{"compound": "bare α-Al2O3 (0001) substrate", "system": "surface Al atom (bonded to 5 O; 1.6 Å below the adsorbate-free surface's top heavy atom; one of 2 alike) beside intact adsorbed WOCl4, at a coverage of 0.73/nm²", "method": "PBEsol ΔSCF on r2SCAN+rVV10 geometries", "remark": "its lab check passed, but had no case like this; partly dissociated, with a bond stretched by over 18%; at best metastable, as a reacted form is lower; a bond of the surface opens", "binding energy offset of the aluminum 2p3/2 photoemission peak from the substrate's own peak [eV]": 0.04}